Calculations on KTaO3 in its perovskite form ((001) epitaxial film at a biaxial misfit strain of -1%, P4mm phase, pseudocubic axes chosen so that a ≤ b) with PBEsol on r²SCAN+rVV10 geometries (remark: not checked against measurements) yield an avg. K Born effective charge (BEC, aa component) of 1.16 e, a mean Born effective charge Z*_bb of K of 1.16 e, a Born effective charge along c averaged over all K ions of 1.15 e, an avg. Ta Born effective charge (BEC, aa component) of 8.73 e, a mean Born effective charge Z*_bb of Ta of 8.73 e and a Born effective charge along c averaged over all Ta ions of 8.38 e.